According to transition-state theory on optB88-vdW//r²SCAN+rVV10, MoO2Cl2 adsorbed on a full inhibitor layer of HCOOH (bound by HCOOH → CHO2* + ½ H2; 7.2 per nm²) on clean Mo(110) (1.54 nm² surface unit cell, gas-phase pressure of 10 Pa) (remark: not checked against measurements; the adsorbed precursor is ionized, so this holds only at about one per cell; with estimated vibrations) has a base-10 logarithm of the equilibrium fractional coverage of the intact adsorbate at 400 °C, without reactions of -7.4.
According to r²SCAN+rVV10, the reaction CoCp(CO)2 → Co(C5H5)(CO)* + CO* (dissociative adsorption) on bare Ir(111) (1.02 nm² cell) (remark: not checked against measurements) has an E(product, best site found) − E(separated reactants) of -3.69 eV.